Formula & Space group & System & Method & Remark & Result \\
\hline
tetragonal MoSi$_{2}$ & I4/mmm, no. 139 & Mo antisite on the Si site (MoSi) & RPBE + dilute-defect thermodynamics & not checked against measurements; may not be converged with the cell's size & effective defect formation energy E$_{f}$,eff from the local Arrhenius slope of concentration at 300 °C, stoichiometric compound 4.85 eV; apparent activation energy of defect formation at 300 °C for a 0.2 at.% Mo excess 0.00 eV; apparent activation energy of defect formation at 300 °C for a 0.2 at.% Si excess 8.02 eV \\
monoclinic Mo$_{3}$Al$_{8}$ & C2/m, no. 12 & molybdenum antisite on the aluminum site paired with aluminum interstitial, lowest such form found, cell with β = 101° & RPBE + dilute-defect thermodynamics & not checked against measurements & effective defect formation energy E$_{f}$,eff from the local Arrhenius slope of concentration at 300 °C, stoichiometric compound 4.99 eV; apparent activation energy of defect formation at 300 °C for a 0.2 at.% Al excess 6.35 eV; apparent activation energy of defect formation at 300 °C for a 0.2 at.% Mo excess 3.83 eV \\